[PBEsol] Rb2NaRhBr6 (space group P-3m1): direction-averaged hole mass m_h (harmonic mean) = 3.103 m0, Voigt–Reuss–Hill shear modulus = 5.49 GPa, VRH Young's modulus = 13.78 GPa, C11 = 23.77 GPa, C12 = 7.26 GPa, C13 = 2.17 GPa
[rev-vdW-DF2] Cs6OPo2 (space group P-3m1): calculated minimum direct energy gap = 1.299 eV
[PBEsol] V4N3 (space group I4/mmm): E_form = -1.17 eV per atom
[r2SCAN+SOC] Zr2PtCuAl4 (space group Amm2): mean atomic volume = 16.6 Å³ per atom